Calculated properties

1. monoclinic Pb3S2Br2 (110) surface (C2/m), 8.0 Å film: sX-LDA calculated min. direct gap 2.547 eV
2. In7GaSe5S3 (P3m1), neutral Se vacancy (site 2 of 5), 48-atom cell: M05-2X calculated widest band gap in the vicinity of the Fermi level 3.315 eV, calculated E_LUMO − E_HOMO 3.315 eV
3. Hf4NiAl (P4/mcc), (101) surface, 6.1 Å film: LDA (remark: doubtful: it includes the strain energy of another functional's geometry) surface energy per unit area 2.3 J/m²
4. V5Pd (C2/m), Nb substituting for V (site 2 of 3), 1 in 20: vdW-DF2 electronic DOS in a window of about ±0.4 eV centered on the Fermi energy 1.105 states/eV per atom
5. cubic MgTaRu2 (110) surface (Fm-3m), 8.8 Å film: GGA-PBEsol WF 4.5 eV
6. monoclinic ordered W0.25Mo0.75Se1.75Te0.25 (Pm), V_Se^0 center (site 7 of 7), 24-atom cell, from the pure elements: LDA (remark: doubtful: it includes the strain energy of another functional's geometry) energy of formation 3.3 eV
7. tetragonal Sr2Pt3AuSi4 (P-4m2), Pt_Au^0 center, 40-atom cell: HSE electronic DOS in a window of about ±0.4 eV centered on the Fermi energy 0.348 states/eV per atom
8. tetragonal MgTi2Rh3 (P4/mmm), B_i^0 center, 24-atom cell: r²SCAN electronic DOS in a window of about ±0.4 eV centered on the Fermi energy 0.567 states/eV per atom
9. hexagonal SrMg9Ag2 (P6/mmm), Cu_Ag center, 1 in 12: BEEF-vdW electronic DOS in a window of about ±0.4 eV centered on the Fermi energy 0.419 states/eV per atom
10. triclinic YCu3P2 (P-1), V_Y^0 center, 24-atom cell, from the pure elements: PET-OMat-S (machine-learned potential) energy of formation 3.1 eV
11. monoclinic OsAlO4 (P21/c): LDA magnetic moment per atom 0.1 Bohr magnetons per atom
12. ordered Hf0.5Zr0.5SnS4, (100)-oriented slab, about 12 Å thick, with Te for the outermost S: r²SCAN E_vac − E_VBM 5.4 eV
13. tetragonal SnHg3S4 (I-42m), In_Sn center, 1 in 4: r²SCAN unit-cell parameter a 6.041 angstrom, unit-cell parameter c 12.08 angstrom, average distance from the impurity site to the 4 nearest atoms 2.545 angstrom, relative change in volume per atom -0.835 %
14. rhombohedral YScCSe (11-20) surface (R3m), 5.4 Å film: HISS calculated energy band gap 1.4 eV
15. GaAl3Sb4 (Cc): GGA-PBEsol calculated widest band gap in the vicinity of the Fermi level 0.958 eV, calculated E_LUMO − E_HOMO 0.958 eV
16. Pd2PtGe2 (Cmc21), (010) surface, 13.6 Å film: vdW-DF-cx (remark: doubtful: it includes the strain energy of another functional's geometry) surface energy per unit area 1.3 J/m²